DFT results

compound	space group	method	electrons per atom (filled shells, La 5d)	band centre from the Fermi level (filled shells, La 5d) [eV]	electrons per atom (filled shells, La 4f)	band centre from the Fermi level (filled shells, La 4f) [eV]	electrons per atom (filled shells, Cu 3d)	band centre from the Fermi level (filled shells, Cu 3d) [eV]
La2CuAl6Si4 (lanthanum copper aluminum silicide)	R-3m, no. 166	r2SCAN	2.2	-2.77	0.2	-2.00	9.7	-4.54